First-principles data

1. SrMgP2O7 (P21): PBEsol, at the excited state's structure depth of Ce³⁺'s 5d level below the conduction band 0.93 eV